DFT results

When the band of the antisymmetric C-H stretch of CH3 bonded to Si (18 modes per cell) on amorphous SiO2 slab terminated with 2.1 O-Si(CH3)3 and 2.1 OH per nm² of surface (1.5 nm² surface cell) is calculated with r2SCAN+rVV10 (remark: one small patch, and a learned potential made the glass), the average length of the stretching bonds is 1.094 Å and the Cartesian interatomic force constant along the bond is 30.1 eV/Å².

We ran r2SCAN+rVV10 on the band of the Ge-H stretch of GeH bonded to three Si (one mode per cell) at the reacting site after the step AsH3(g) → AsH2* + H* (at neighbouring atoms of two dimers in one row (bare Si and bare Ge)) on clean Si(001)-(2×1) surface (2.4 nm² surface cell) (remark: the product may have lower forms) and found that its average length of the stretching bonds is 1.533 Å and its Cartesian interatomic force constant along the bond is 15.5 eV/Å².